silver bismuth telluride (R-3m, No. 166); r²SCAN+rVV10; c-axis plasma energy ħω_p: 0.41 eV; ħω_p (largest principal component): 0.41 eV